When KNBr [C2/m] is calculated with r2SCAN+rVV10, the NN N–N separation is 1.10 Å, the minimum potassium–nitrogen bond distance d_min is 2.95 Å and the minimum potassium–bromine bond distance d_min is 3.23 Å.
We ran r2SCAN+rVV10 on Ni₂RhTe₆ [P-31m] and found that its Ni 3d partial density of states at the Fermi level per eV per Ni atom is 0.41, its Rh 4d partial density of states at the Fermi level per eV per Rh atom is 0.22, its Te 5s partial density of states at the Fermi level per eV per Te atom is 0.021 and its Te 5p partial density of states at the Fermi level per eV per Te atom is 0.38.
We ran hybrid DFT (HSE06) on SrLa2GeN4 [Cmcm] and found that its computed minimum direct energy gap is 1.80 eV and its bandgap calculated with spin–orbit coupling (SOC) is 1.49 eV.
We ran DFT (r2SCAN) on BaPd₂Si₂ [C2/m] and found that its 450 nm reflectance is 40 %, its 550 nm reflectance is 45 %, its 633 nm reflectance is 49 % and its 650 nm reflectance is 49 %.
When CuAlP₂Se₆ [R3] is calculated with hybrid DFT (HSE06), the computed minimum direct energy gap is 2.35 eV and the bandgap calculated with spin–orbit coupling (SOC) is 2.23 eV.
When Zr₃Pd₄Bi₄ [Pm] is calculated with DFT (r2SCAN), the single-crystal elastic constant C46 is -3.5 GPa.
When cubic antiperovskite Mg₃AsN is calculated with DFT (r2SCAN), the bulk modulus of elasticity is 95.2 GPa.
We ran DFT (r2SCAN) on CrPd₄Au₃ [Pmma] and found that its ΔE_f is -0.12 eV per atom.